* cubic Sc2O3 in Ia-3, vacancy of Sc, in its lowest form at each charge: HSE06 hybrid DFT (remark: not checked against measurements) ΔE^f (q = -3, E$_{F}$ = E$_{v}$, hydrostatic, ΔV/V$_{0}$ = -1.5%) 174 meV, ΔE^f (q = -3, E$_{F}$ = E$_{v}$, hydrostatic, ΔV/V$_{0}$ = +1.5%) -185 meV, formation energy relative to the unstrained crystal at -2% biaxial strain in the (001) plane, most stable orientation, defect charge -3, Fermi energy at the valence band edge 2 meV, formation energy relative to the unstrained crystal at +2% biaxial strain in the (001) plane, most stable orientation, defect charge -3, Fermi energy at the valence band edge -605 meV, strain-induced shift in formation energy for the lowest-energy defect orientation, uniaxial stress along [110], -1% strain, q = -3, E$_{F}$ = E$_{VBM}$ -34 meV, strain-induced shift in formation energy for the lowest-energy defect orientation, uniaxial stress along [110], +1% strain, q = -3, E$_{F}$ = E$_{VBM}$ -143 meV
* 3C-silicon carbide, carbon divacancy (Vac$_\text{C}$–Vac$_\text{C}$), most favourable atomic arrangement for each defect charge: HSE06 hybrid DFT (remark: not checked against measurements) ΔE^f (q = +2, E$_{F}$ = E$_{v}$, hydrostatic, ΔV/V$_{0}$ = -1.5%) -64 meV, ΔE^f (q = +2, E$_{F}$ = E$_{v}$, hydrostatic, ΔV/V$_{0}$ = +1.5%) 42 meV, formation energy relative to the unstrained crystal at -2% biaxial strain in the (001) plane, most stable orientation, defect charge +2, Fermi energy at the valence band edge -148 meV, formation energy relative to the unstrained crystal at +2% biaxial strain in the (001) plane, most stable orientation, defect charge +2, Fermi energy at the valence band edge 244 meV, strain-induced shift in formation energy for the lowest-energy defect orientation, uniaxial stress along [110], -1% strain, q = +2, E$_{F}$ = E$_{VBM}$ -14 meV, strain-induced shift in formation energy for the lowest-energy defect orientation, uniaxial stress along [110], +1% strain, q = +2, E$_{F}$ = E$_{VBM}$ -46 meV
* C in Fd-3m, Na on C's site, in its lowest form at each charge: HSE06 hybrid DFT (remark: the spin is unsure; a doubtful electronic state) ΔE^f (q = +1, E$_{F}$ = E$_{v}$, hydrostatic, ΔV/V$_{0}$ = -1.5%) 462 meV, ΔE^f (q = +1, E$_{F}$ = E$_{v}$, hydrostatic, ΔV/V$_{0}$ = +1.5%) -456 meV, formation energy relative to the unstrained crystal at -2% biaxial strain in the (001) plane, most stable orientation, defect charge +1, Fermi energy at the valence band edge 1149 meV, formation energy relative to the unstrained crystal at +2% biaxial strain in the (001) plane, most stable orientation, defect charge +1, Fermi energy at the valence band edge -846 meV, strain-induced shift in formation energy for the lowest-energy defect orientation, uniaxial stress along [110], -1% strain, q = +1, E$_{F}$ = E$_{VBM}$ 296 meV, strain-induced shift in formation energy for the lowest-energy defect orientation, uniaxial stress along [110], +1% strain, q = +1, E$_{F}$ = E$_{VBM}$ -214 meV
* monoclinic hafnium oxide in P2$_{1}$/c, beryllium at the hafnium position (Be$_\text{Hf}$), most favourable atomic arrangement for each defect charge: HSE06 hybrid DFT (remark: not checked against measurements) ΔE^f (q = -2, E$_{F}$ = E$_{v}$, hydrostatic, ΔV/V$_{0}$ = -1.5%) 95 meV, ΔE^f (q = -2, E$_{F}$ = E$_{v}$, hydrostatic, ΔV/V$_{0}$ = +1.5%) -63 meV, change in defect formation energy at -2% biaxial strain in the (001) plane for charge state -2, with the Fermi level at the VBM 156 meV, change in defect formation energy at +2% biaxial strain in the (001) plane for charge state -2, with the Fermi level at the VBM -172 meV, ΔE$_{f}$ (q = -2, E$_{F}$ = E$_{VBM}$) at -1% strain under uniaxial stress along [100] 113 meV, ΔE$_{f}$ (q = -2, E$_{F}$ = E$_{VBM}$) at +1% strain under uniaxial stress along [100] -113 meV
* c-boron nitride, boron self-interstitial (B$_\text{i}$), most favourable atomic arrangement for each defect charge: HSE06 hybrid DFT (remark: not checked against measurements) ΔE^f (q = +3, E$_{F}$ = E$_{v}$, hydrostatic, ΔV/V$_{0}$ = -1.5%) 310 meV, ΔE^f (q = +3, E$_{F}$ = E$_{v}$, hydrostatic, ΔV/V$_{0}$ = +1.5%) -305 meV, formation energy relative to the unstrained crystal at -2% biaxial strain in the (001) plane, most stable orientation, defect charge +3, Fermi energy at the valence band edge 962 meV, formation energy relative to the unstrained crystal at +2% biaxial strain in the (001) plane, most stable orientation, defect charge +3, Fermi energy at the valence band edge -86 meV, strain-induced shift in formation energy for the lowest-energy defect orientation, uniaxial stress along [110], -1% strain, q = +3, E$_{F}$ = E$_{VBM}$ 318 meV, strain-induced shift in formation energy for the lowest-energy defect orientation, uniaxial stress along [110], +1% strain, q = +3, E$_{F}$ = E$_{VBM}$ -23 meV
* beta-gallium oxide, tungsten at the gallium position (W$_\text{Ga}$), most favourable atomic arrangement for each defect charge: HSE06 hybrid DFT (remark: the supercell may bias an open shell's anisotropy; not checked against measurements) ΔE^f (q = +2, E$_{F}$ = E$_{v}$, hydrostatic, ΔV/V$_{0}$ = -1.5%) 86 meV, ΔE^f (q = +2, E$_{F}$ = E$_{v}$, hydrostatic, ΔV/V$_{0}$ = +1.5%) -86 meV, change in defect formation energy at -2% biaxial strain in the (001) plane for charge state +2, with the Fermi level at the VBM 139 meV, change in defect formation energy at +2% biaxial strain in the (001) plane for charge state +2, with the Fermi level at the VBM 28 meV, ΔE$_{f}$ (q = +2, E$_{F}$ = E$_{VBM}$) at -1% strain under uniaxial stress along [100] -20 meV, ΔE$_{f}$ (q = +2, E$_{F}$ = E$_{VBM}$) at +1% strain under uniaxial stress along [100] 22 meV
* beta-silicon nitride, interstitial platinum (Pt$_\text{i}$), most favourable atomic arrangement for each defect charge: HSE06 hybrid DFT (remark: the supercell may bias an open shell's anisotropy; not checked against measurements) ΔE^f (q = +1, E$_{F}$ = E$_{v}$, hydrostatic, ΔV/V$_{0}$ = -1.5%) 88 meV, ΔE^f (q = +1, E$_{F}$ = E$_{v}$, hydrostatic, ΔV/V$_{0}$ = +1.5%) -83 meV, change in defect formation energy at -2% biaxial strain in the (001) plane for charge state +1, with the Fermi level at the VBM 247 meV, change in defect formation energy at +2% biaxial strain in the (001) plane for charge state +1, with the Fermi level at the VBM -188 meV, strain-induced shift in formation energy for the lowest-energy defect orientation, uniaxial stress along [100], -1% strain, q = +1, E$_{F}$ = E$_{VBM}$ -49 meV, strain-induced shift in formation energy for the lowest-energy defect orientation, uniaxial stress along [100], +1% strain, q = +1, E$_{F}$ = E$_{VBM}$ -102 meV
* wurtzite AlN in P63mc, Ta on Al's site, in its lowest form at each charge: HSE06 hybrid DFT (remark: not checked against measurements) ΔE$_{f}$ (q = 0) at a hydrostatic volume change ΔV/V$_{0}$ = -1.5% 142 meV, ΔE$_{f}$ (q = 0) at a hydrostatic volume change ΔV/V$_{0}$ = +1.5% -137 meV, strain-induced shift in formation energy under -2% in-plane biaxial strain on (001), charge state q = 0 474 meV, strain-induced shift in formation energy under +2% in-plane biaxial strain on (001), charge state q = 0 -447 meV, ΔE$_{form}$ (-1% strain, uniaxial stress ∥ [100], q = 0, most stable orientation) 81 meV, ΔE$_{form}$ (+1% strain, uniaxial stress ∥ [100], q = 0, most stable orientation) -84 meV
* cubic boron arsenide in F$\bar{4}$3m, interstitial hydrogen (H$_\text{i}$), most favourable atomic arrangement for each defect charge: HSE06 hybrid DFT (remark: not checked against measurements) ΔE$_{f}$ (q = 0) at a hydrostatic volume change ΔV/V$_{0}$ = -1.5% 119 meV, ΔE$_{f}$ (q = 0) at a hydrostatic volume change ΔV/V$_{0}$ = +1.5% -117 meV, ΔE$_{f}$ at -2% biaxial strain in the (001) plane, lowest-energy defect orientation, q = 0 226 meV, ΔE$_{f}$ at +2% biaxial strain in the (001) plane, lowest-energy defect orientation, q = 0 -251 meV, ΔE$_{form}$ (-1% strain, uniaxial stress ∥ [110], q = 0, most stable orientation) 10 meV, ΔE$_{form}$ (+1% strain, uniaxial stress ∥ [110], q = 0, most stable orientation) -111 meV
* sapphire (alumina), iridium at the aluminum position (Ir$_\text{Al}$), most favourable atomic arrangement for each defect charge: HSE06 hybrid DFT (remark: the supercell may bias an open shell's anisotropy; not checked against measurements) ΔE^f (q = +2, E$_{F}$ = E$_{v}$, hydrostatic, ΔV/V$_{0}$ = -1.5%) 197 meV, ΔE^f (q = +2, E$_{F}$ = E$_{v}$, hydrostatic, ΔV/V$_{0}$ = +1.5%) -189 meV, change in defect formation energy at -2% biaxial strain in the (001) plane for charge state +2, with the Fermi level at the VBM 507 meV, change in defect formation energy at +2% biaxial strain in the (001) plane for charge state +2, with the Fermi level at the VBM -77 meV, strain-induced shift in formation energy for the lowest-energy defect orientation, uniaxial stress along [100], -1% strain, q = +2, E$_{F}$ = E$_{VBM}$ 66 meV, strain-induced shift in formation energy for the lowest-energy defect orientation, uniaxial stress along [100], +1% strain, q = +2, E$_{F}$ = E$_{VBM}$ -27 meV
* baddeleyite (zirconia), oxygen–zirconium divacancy (Vac$_\text{O}$–Vac$_\text{Zr}$), most favourable atomic arrangement for each defect charge: HSE06 hybrid DFT (remark: the supercell may bias an open shell's anisotropy; not checked against measurements) ΔE^f (q = -3, E$_{F}$ = E$_{v}$, hydrostatic, ΔV/V$_{0}$ = -1.5%) 128 meV, ΔE^f (q = -3, E$_{F}$ = E$_{v}$, hydrostatic, ΔV/V$_{0}$ = +1.5%) -82 meV, change in defect formation energy at -2% biaxial strain in the (001) plane for charge state -3, with the Fermi level at the VBM 340 meV, change in defect formation energy at +2% biaxial strain in the (001) plane for charge state -3, with the Fermi level at the VBM -339 meV, ΔE$_{f}$ (q = -3, E$_{F}$ = E$_{VBM}$) at -1% strain under uniaxial stress along [100] 142 meV, ΔE$_{f}$ (q = -3, E$_{F}$ = E$_{VBM}$) at +1% strain under uniaxial stress along [100] -145 meV
* wurtzite GaN in P63mc, interstitial Pt, in its lowest form at each charge: HSE06 hybrid DFT (remark: not checked against measurements) ΔE^f (q = +1, E$_{F}$ = E$_{v}$, hydrostatic, ΔV/V$_{0}$ = -1.5%) 422 meV, ΔE^f (q = +1, E$_{F}$ = E$_{v}$, hydrostatic, ΔV/V$_{0}$ = +1.5%) -420 meV, change in defect formation energy at -2% biaxial strain in the (001) plane for charge state +1, with the Fermi level at the VBM 933 meV, change in defect formation energy at +2% biaxial strain in the (001) plane for charge state +1, with the Fermi level at the VBM -776 meV, strain-induced shift in formation energy for the lowest-energy defect orientation, uniaxial stress along [100], -1% strain, q = +1, E$_{F}$ = E$_{VBM}$ 154 meV, strain-induced shift in formation energy for the lowest-energy defect orientation, uniaxial stress along [100], +1% strain, q = +1, E$_{F}$ = E$_{VBM}$ -156 meV
* hafnon (hafnium silicate), titanium at the hafnium position (Ti$_\text{Hf}$), most favourable atomic arrangement for each defect charge: HSE06 hybrid DFT (remark: the supercell may bias an open shell's anisotropy; not checked against measurements) ΔE^f (q = -2, E$_{F}$ = E$_{v}$, hydrostatic, ΔV/V$_{0}$ = -1.5%) 140 meV, ΔE^f (q = -2, E$_{F}$ = E$_{v}$, hydrostatic, ΔV/V$_{0}$ = +1.5%) -155 meV, change in defect formation energy at -2% biaxial strain in the (001) plane for charge state -2, with the Fermi level at the VBM 154 meV, change in defect formation energy at +2% biaxial strain in the (001) plane for charge state -2, with the Fermi level at the VBM -247 meV, strain-induced shift in formation energy for the lowest-energy defect orientation, uniaxial stress along [100], -1% strain, q = -2, E$_{F}$ = E$_{VBM}$ 23 meV, strain-induced shift in formation energy for the lowest-energy defect orientation, uniaxial stress along [100], +1% strain, q = -2, E$_{F}$ = E$_{VBM}$ -69 meV
* Si (silicon), lattice vacancy neighboring interstitial hydrogen (Vac$_\text{Si}$–H$_\text{i}$), most favourable atomic arrangement for each defect charge: HSE06 hybrid DFT ΔE^f (q = +1, E$_{F}$ = E$_{v}$, hydrostatic, ΔV/V$_{0}$ = -1.5%) -46 meV, ΔE^f (q = +1, E$_{F}$ = E$_{v}$, hydrostatic, ΔV/V$_{0}$ = +1.5%) 19 meV, formation energy relative to the unstrained crystal at +2% biaxial strain in the (001) plane, most stable orientation, defect charge +1, Fermi energy at the valence band edge 113 meV, strain-induced shift in formation energy for the lowest-energy defect orientation, uniaxial stress along [110], +1% strain, q = +1, E$_{F}$ = E$_{VBM}$ -8 meV
* W (tungsten), substitutional cadmium dopant (Cd$_\text{W}$): DFT (PBEsol) (remark: this method missed its lab check) hydrostatic strain-induced shift in formation energy at ΔV/V = -1.5% 72 meV, hydrostatic strain-induced shift in formation energy at ΔV/V = +1.5% -76 meV, formation energy shift under -2% in-plane biaxial strain on (110) 100 meV, formation energy shift under +2% in-plane biaxial strain on (110) -135 meV, ΔE^f (σ ∥ [100], ε = -1%) 14 meV, ΔE^f (σ ∥ [100], ε = +1%) -30 meV
* ZnO (zinc oxide), silicon at the zinc position (Si$_\text{Zn}$), most favourable atomic arrangement for each defect charge: HSE06 hybrid DFT (remark: not checked against measurements) ΔE^f (q = +2, E$_{F}$ = E$_{v}$, hydrostatic, ΔV/V$_{0}$ = -1.5%) 16 meV, ΔE^f (q = +2, E$_{F}$ = E$_{v}$, hydrostatic, ΔV/V$_{0}$ = +1.5%) -21 meV, change in defect formation energy at -2% biaxial strain in the (001) plane for charge state +2, with the Fermi level at the VBM 74 meV, change in defect formation energy at +2% biaxial strain in the (001) plane for charge state +2, with the Fermi level at the VBM -92 meV, ΔE$_{f}$ (q = +2, E$_{F}$ = E$_{VBM}$) at -1% strain under uniaxial stress along [100] 46 meV, ΔE$_{f}$ (q = +2, E$_{F}$ = E$_{VBM}$) at +1% strain under uniaxial stress along [100] 21 meV
* MgO (magnesium oxide), platinum at the magnesium position (Pt$_\text{Mg}$), most favourable atomic arrangement for each defect charge: HSE06 hybrid DFT (remark: not checked against measurements) ΔE^f (q = +2, E$_{F}$ = E$_{v}$, hydrostatic, ΔV/V$_{0}$ = -1.5%) 78 meV, ΔE^f (q = +2, E$_{F}$ = E$_{v}$, hydrostatic, ΔV/V$_{0}$ = +1.5%) -74 meV, formation energy relative to the unstrained crystal at -2% biaxial strain in the (001) plane, most stable orientation, defect charge +2, Fermi energy at the valence band edge 250 meV, formation energy relative to the unstrained crystal at +2% biaxial strain in the (001) plane, most stable orientation, defect charge +2, Fermi energy at the valence band edge -80 meV, strain-induced shift in formation energy for the lowest-energy defect orientation, uniaxial stress along [110], -1% strain, q = +2, E$_{F}$ = E$_{VBM}$ 98 meV, strain-induced shift in formation energy for the lowest-energy defect orientation, uniaxial stress along [110], +1% strain, q = +2, E$_{F}$ = E$_{VBM}$ 57 meV
* rhombohedral perovskite lanthanum aluminate, interstitial hydrogen (H$_\text{i}$), most favourable atomic arrangement for each defect charge: HSE06 hybrid DFT (remark: rough, as the host's stress is far from linear; not checked against measurements) ΔE^f (q = -1, E$_{F}$ = E$_{v}$, hydrostatic, ΔV/V$_{0}$ = -1.5%) 117 meV, ΔE^f (q = -1, E$_{F}$ = E$_{v}$, hydrostatic, ΔV/V$_{0}$ = +1.5%) -116 meV, strain-induced shift in formation energy for the lowest-energy defect orientation, uniaxial stress along [100], -1% strain, q = -1, E$_{F}$ = E$_{VBM}$ -120 meV
* CsCl-type nickel monoaluminide, nickel vacancy defect (Vac$_\text{Ni}$): DFT (PBEsol) (remark: not checked against measurements) hydrostatic strain-induced shift in formation energy at ΔV/V = -1.5% -53 meV, hydrostatic strain-induced shift in formation energy at ΔV/V = +1.5% 47 meV, formation energy shift under -2% in-plane biaxial strain on (001) -43 meV, formation energy shift under +2% in-plane biaxial strain on (001) 56 meV, ΔE^f (σ ∥ [100], ε = -1%) -6 meV, ΔE^f (σ ∥ [100], ε = +1%) 8 meV
* zinc-blende AlAs in F-43m, O on As's site next to interstitial H, in its lowest form at each charge: HSE06 hybrid DFT (remark: not checked against measurements) ΔE^f (q = +2, E$_{F}$ = E$_{v}$, hydrostatic, ΔV/V$_{0}$ = -1.5%) 24 meV, ΔE^f (q = +2, E$_{F}$ = E$_{v}$, hydrostatic, ΔV/V$_{0}$ = +1.5%) -31 meV, formation energy relative to the unstrained crystal at -2% biaxial strain in the (001) plane, most stable orientation, defect charge +2, Fermi energy at the valence band edge 10 meV, formation energy relative to the unstrained crystal at +2% biaxial strain in the (001) plane, most stable orientation, defect charge +2, Fermi energy at the valence band edge 118 meV, strain-induced shift in formation energy for the lowest-energy defect orientation, uniaxial stress along [110], -1% strain, q = +2, E$_{F}$ = E$_{VBM}$ 51 meV, strain-induced shift in formation energy for the lowest-energy defect orientation, uniaxial stress along [110], +1% strain, q = +2, E$_{F}$ = E$_{VBM}$ 29 meV
* cubic yttrium oxide in Ia$\bar{3}$, oxygen self-interstitial neighboring an oxygen self-interstitial (O$_\text{i}$–O$_\text{i}$), most favourable atomic arrangement for each defect charge: HSE06 hybrid DFT (remark: not checked against measurements) ΔE$_{f}$ (q = 0) at a hydrostatic volume change ΔV/V$_{0}$ = -1.5% 210 meV, ΔE$_{f}$ (q = 0) at a hydrostatic volume change ΔV/V$_{0}$ = +1.5% -203 meV, ΔE$_{f}$ at -2% biaxial strain in the (001) plane, lowest-energy defect orientation, q = 0 254 meV, ΔE$_{f}$ at +2% biaxial strain in the (001) plane, lowest-energy defect orientation, q = 0 -334 meV, ΔE$_{form}$ (-1% strain, uniaxial stress ∥ [110], q = 0, most stable orientation) 1 meV, ΔE$_{form}$ (+1% strain, uniaxial stress ∥ [110], q = 0, most stable orientation) -129 meV
* CsCl-type ruthenium aluminide, vanadium at the ruthenium position: DFT (PBEsol) (remark: not checked against measurements) hydrostatic strain-induced shift in formation energy at ΔV/V = -1.5% 40 meV, hydrostatic strain-induced shift in formation energy at ΔV/V = +1.5% -41 meV, formation energy shift under -2% in-plane biaxial strain on (001) 28 meV, formation energy shift under +2% in-plane biaxial strain on (001) -85 meV, ΔE^f (σ ∥ [100], ε = -1%) 7 meV, ΔE^f (σ ∥ [100], ε = +1%) -13 meV
* hexagonal close-packed titanium, substitutional cadmium dopant (Cd$_\text{Ti}$): DFT (PBEsol) (remark: this method missed its lab check) hydrostatic strain-induced shift in formation energy at ΔV/V = -1.5% 28 meV, hydrostatic strain-induced shift in formation energy at ΔV/V = +1.5% -27 meV, formation energy shift under -2% in-plane biaxial strain on (001) -3 meV, formation energy shift under +2% in-plane biaxial strain on (001) 18 meV, ΔE^f (σ ∥ [100], ε = -1%) -1 meV, ΔE^f (σ ∥ [100], ε = +1%) 3 meV
* zinc blende Si$_{0.5}$Ge$_{0.5}$, phosphorus at the germanium position neighboring interstitial fluorine (P$_\text{Ge}$–F$_\text{i}$), alloy with ordered site occupancies, energetically preferred defect structure taken separately for each charge: HSE06 hybrid DFT (remark: not checked against measurements) ΔE$_{f}$ (q = 0) at a hydrostatic volume change ΔV/V$_{0}$ = -1.5% 17 meV, ΔE$_{f}$ (q = 0) at a hydrostatic volume change ΔV/V$_{0}$ = +1.5% -19 meV, ΔE$_{f}$ at -2% biaxial strain in the (001) plane, lowest-energy defect orientation, q = 0 28 meV, ΔE$_{f}$ at +2% biaxial strain in the (001) plane, lowest-energy defect orientation, q = 0 -35 meV, ΔE$_{form}$ (-1% strain, uniaxial stress ∥ [110], q = 0, most stable orientation) 6 meV, ΔE$_{form}$ (+1% strain, uniaxial stress ∥ [110], q = 0, most stable orientation) -11 meV